Computed values

Compound & Case & Method & Bader charge of Ir (ground state) [e] & Bader charge of Ir (with the core hole, counting its charge) [e] \\
\hline
bare (111)-oriented iridium surface & surface Ir atom (bonded to 9 Ir, and to Cl of the adsorbate; 0.1 Å above the adsorbate-free surface's top heavy atom; one of 2 alike) beside intact adsorbed ZrCl4, coverage 0.98 × 10¹⁴ cm⁻² & r2SCAN on r2SCAN+rVV10 geometries & 0.05 & -0.10 \\